compound	system	method	remark	highest-frequency Γ mode without LO–TO splitting [1/cm]
CsCl-type RuAl	same cell size and shape as RuGa	revPBE	without LO-TO splitting	275